DFT-r2SCAN predicts that Al5P3As2 in C2, #5 (remark: doubtful) has an electron effective mass of 0.32 m_0. DFT-r2SCAN gives AgCa2Br5 in C2/c, #15 an electron effective mass of 0.35 m_0. rVV10 predicts that C2FNO in P-1, #2 (remark: doubtful) has an electron effective mass of 4.13 m_0. DFT (LDA) gives Al2CO in I-42d an electron effective mass of 0.37 m_0. mTASK gives Mg3VO4 in P2/c, #13 (remark: doubtful) an electron effective mass of 2.58 m_0. DFT-HSE06 gives InGa4Sb2P3 in Cm, #8 an electron effective mass of 0.09 m_0. DFT-PBEsol predicts that Zn4Se3Te in I-42m has an electron effective mass of 0.09 m_0. DFT (LDA) gives AsSeCl in P3m1, #156 an electron effective mass of 0.26 m_0. DFT-HSE06 gives FrLuTe2 in P63/mmc an electron effective mass of 0.42 m_0. DFT-r2SCAN predicts that KScTe2 in P-3m1, #164 (remark: doubtful) has an electron effective mass of 0.79 m_0. DFT (LDA) gives RbKPtC2 in P3m1 an electron effective mass of 0.25 m_0. DFT-r2SCAN predicts that KCaP in P4/nmm has an electron effective mass of 0.46 m_0. DFT-HSE06 predicts that ScAlTa2O8 in Imm2, #44 has an electron effective mass of 0.89 m_0. DFT (LDA) predicts that MgCdHg2S4 in I-42m has an electron effective mass of 0.08 m_0. DFT-r2SCAN predicts that In2Al4P5Sb in P3m1 has an electron effective mass of 0.37 m_0. DFT-HSE06 gives ScAsO4 in Pbcn, #60 an electron effective mass of 1.84 m_0. DFT-HSE06 predicts that CsIrTe2 in P-3m1, #164 has an electron effective mass of 0.35 m_0. DFT-r2SCAN predicts that CaCdSi2N4 in I-4, #82 has an electron effective mass of 0.34 m_0. DFT-PBEsol gives Be2Hg2ZnS5 in I-4m2, #119 an electron effective mass of 0.15 m_0. SOGGA11 predicts that Sr3Ca5N4F4 in Cm, #8 has an electron effective mass of 0.97 m_0. DFT-HSE06 gives Mg2AgGaS4 in I-42m an electron effective mass of 0.24 m_0. DFT-r2SCAN predicts that LaIn2O4I in P4/mmm, #123 has an electron effective mass of 0.14 m_0. DFT-r2SCAN gives InGa3Al2P6 in P3m1, #156 an electron effective mass of 0.35 m_0. DFT-HSE06 predicts that In3GaAlN5 in R3m has an electron effective mass of 0.13 m_0. DFT-PBEsol predicts that Mg5STe4 in I-4m2, #119 has an electron effective mass of 0.20 m_0. DFT-PBEsol predicts that BeCd3Se2Te2 in Cmm2 has an electron effective mass of 0.10 m_0. DFT-PBEsol predicts that K2InBiI6 in R-3, #148 has an electron effective mass of 0.23 m_0. DFT-HSE06 predicts that Li3Tl2Br5 in C2/m has an electron effective mass of 0.62 m_0. DFT-r2SCAN predicts that Ca4Au2AsP in P2/m, #10 (remark: doubtful: the gap is so narrow that the bands may be inverted) has an electron effective mass of 0.23 m_0. DFT-r2SCAN gives Mg2Hg2ZnS5 in Cm, #8 an electron effective mass of 0.20 m_0. r2SCAN+rVV10 gives Cd3MnSe4 in R3m, #160 (remark: not the ground state) an electron effective mass of 0.09 m_0. DFT-HSE06 predicts that RbInAsH in P3m1, #156 has an electron effective mass of 0.11 m_0.